formula  space group  theory  energy of formation [eV per atom]
MnGaGe  P4/nmm, No. 129  r2SCAN  -0.12
Li5Mn2BiP2  I4/mmm, No. 139  r2SCAN+rVV10  -0.66